PBEsol predicts that Cs4IrRhBr10 (space group I4/mmm) has a density of 4.702 g/cm³, a mean distance to the nearest neighbour of 2.790 Å, a lattice constant a of 10.58 Å, a lattice constant c of 10.25 Å, a mean distance from Rh to its 6 nearest neighbours of 2.512 Å and a mean distance from Ir to its 6 nearest neighbours of 2.503 Å.

r²SCAN+D3(BJ) predicts that CuNi2Te4S2 (space group Cm) has a density of 6.978 g/cm³, a mean distance to the nearest neighbour of 2.419 Å, a lattice constant a of 11.94 Å, a lattice constant b of 3.709 Å, a lattice constant c of 8.160 Å and a β of the conventional cell of 95.72 °.